Calculated properties

Ti4CoAu3 [P4/mmm, tetragonal] / MACE-MPA-0 (machine-learned potential) / polycrystalline shear modulus in the Voigt-Reuss-Hill approximation 32.53 GPa / Hill-averaged Young's modulus 90.23 GPa / single-crystal elastic constant C11 158.6 GPa / single-crystal elastic constant C12 103.4 GPa / single-crystal elastic constant C13 128.6 GPa / single-crystal elastic constant C33 176.8 GPa
V3Te [I-42m, tetragonal] / PET-OMAD-S (machine-learned potential) / polycrystalline shear modulus in the Voigt-Reuss-Hill approximation 52.22 GPa / Hill-averaged Young's modulus 141.5 GPa / single-crystal elastic constant C11 231.2 GPa / single-crystal elastic constant C12 137.5 GPa / single-crystal elastic constant C13 125.8 GPa / single-crystal elastic constant C33 220.9 GPa
TaIr3 [I4/mmm, tetragonal] / MACE-MPA-0 (machine-learned potential) / polycrystalline shear modulus in the Voigt-Reuss-Hill approximation 199.2 GPa / Hill-averaged Young's modulus 507.3 GPa / single-crystal elastic constant C11 581.3 GPa / single-crystal elastic constant C12 284.6 GPa / single-crystal elastic constant C13 263.9 GPa / single-crystal elastic constant C33 572.6 GPa
Fe4Pd4Co5 [I4/m, tetragonal] / PET-OMat-S (machine-learned potential) / polycrystalline shear modulus in the Voigt-Reuss-Hill approximation 56.78 GPa / Hill-averaged Young's modulus 152.9 GPa / single-crystal elastic constant C11 219.8 GPa / single-crystal elastic constant C12 129.1 GPa / single-crystal elastic constant C13 150.3 GPa / single-crystal elastic constant C33 191.2 GPa
MnRuCoGa [R3m, rhombohedral] / SevenNet-l3i5 (machine-learned potential) / polycrystalline shear modulus in the Voigt-Reuss-Hill approximation 63.91 GPa / Hill-averaged Young's modulus 176.3 GPa / frequency of the highest optical mode at Γ in the computed cell 250.4 1/cm / isotropic Poisson ratio (VRH) 0.379 / polycrystalline longitudinal sound velocity 5.932 km s⁻¹ / transverse acoustic velocity vT in polycrystalline form 2.619 km s⁻¹
Sc2SbS [R-3m, rhombohedral] / SevenNet-l3i5 (machine-learned potential) / polycrystalline shear modulus in the Voigt-Reuss-Hill approximation 33.58 GPa / Hill-averaged Young's modulus 89.52 GPa / single-crystal elastic constant C11 129.6 GPa / single-crystal elastic constant C12 56.63 GPa / single-crystal elastic constant C13 76.87 GPa / single-crystal elastic constant C33 125.3 GPa
Sc4SiGeSe2 [P2/m, monoclinic] / MACE-MPA-0 (machine-learned potential) / polycrystalline shear modulus in the Voigt-Reuss-Hill approximation 47.60 GPa / Hill-averaged Young's modulus 115.8 GPa / isotropic Poisson ratio (VRH) 0.216 / polycrystalline longitudinal sound velocity 5.466 km s⁻¹ / transverse acoustic velocity vT in polycrystalline form 3.288 km s⁻¹ / elastic Debye temperature θD 394.5 K
ScPt2Co [P4/mmm] / SevenNet-l3i5 (machine-learned potential) / polycrystalline shear modulus in the Voigt-Reuss-Hill approximation 66.95 GPa / Hill-averaged Young's modulus 179.8 GPa / single-crystal elastic constant C11 243.2 GPa / single-crystal elastic constant C12 156.4 GPa / single-crystal elastic constant C13 156.2 GPa / single-crystal elastic constant C33 305.9 GPa
Nb4Ag [Fmmm, orthorhombic] / MACE-MPA-0 (machine-learned potential) / polycrystalline shear modulus in the Voigt-Reuss-Hill approximation 45.86 GPa / Hill-averaged Young's modulus 126.1 GPa / isotropic Poisson ratio (VRH) 0.374 / polycrystalline longitudinal sound velocity 5.098 km s⁻¹ / transverse acoustic velocity vT in polycrystalline form 2.284 km s⁻¹ / elastic Debye temperature θD 292.1 K
GaAlPSb [P3m1, trigonal] / PBEsol / polycrystalline shear modulus in the Voigt-Reuss-Hill approximation 32.81 GPa / Hill-averaged Young's modulus 83.66 GPa / single-crystal elastic constant C11 104.3 GPa / single-crystal elastic constant C12 41.45 GPa / single-crystal elastic constant C13 31.63 GPa / single-crystal elastic constant C33 142.1 GPa
Mg3BN3 [P4/mmm] / PBEsol / polycrystalline shear modulus in the Voigt-Reuss-Hill approximation 51.62 GPa / Hill-averaged Young's modulus 135.6 GPa / single-crystal elastic constant C11 281.9 GPa / single-crystal elastic constant C12 23.31 GPa / single-crystal elastic constant C13 51.73 GPa
LuNi2TaO6 [R3, rhombohedral] / CHGNet 0.3.0 (machine-learned potential) / polycrystalline shear modulus in the Voigt-Reuss-Hill approximation 49.94 GPa / Hill-averaged Young's modulus 133.5 GPa / single-crystal elastic constant C11 211.1 GPa / single-crystal elastic constant C12 114.7 GPa / single-crystal elastic constant C13 100.8 GPa / single-crystal elastic constant C33 180.6 GPa
LiLuNiSi [F-43m, cubic] / MACE-MPA-0 (machine-learned potential) / polycrystalline shear modulus in the Voigt-Reuss-Hill approximation 71.67 GPa / Hill-averaged Young's modulus 179.2 GPa / single-crystal elastic constant C11 201.7 GPa / single-crystal elastic constant C12 78.60 GPa / single-crystal elastic constant C44 79.34 GPa / isotropic Poisson ratio (VRH) 0.250
YZnAsO [P4/nmm] / PBEsol / polycrystalline shear modulus in the Voigt-Reuss-Hill approximation 40.55 GPa / Hill-averaged Young's modulus 104.5 GPa / single-crystal elastic constant C11 194.6 GPa / single-crystal elastic constant C12 39.45 GPa / single-crystal elastic constant C13 44.22 GPa
EuCu2Ga2 [P4/nmm, tetragonal] / MACE-MPA-0 (machine-learned potential) / polycrystalline shear modulus in the Voigt-Reuss-Hill approximation 17.77 GPa / Hill-averaged Young's modulus 48.87 GPa / single-crystal elastic constant C11 102.2 GPa / single-crystal elastic constant C12 35.32 GPa / single-crystal elastic constant C13 57.63 GPa / single-crystal elastic constant C33 82.67 GPa
Mn2Ni5Co [P3m1] / MEAM (force field) / polycrystalline shear modulus in the Voigt-Reuss-Hill approximation 76.33 GPa / Hill-averaged Young's modulus 200.0 GPa / single-crystal elastic constant C11 293.9 GPa / single-crystal elastic constant C12 134.8 GPa / single-crystal elastic constant C13 107.0 GPa / single-crystal elastic constant C33 296.1 GPa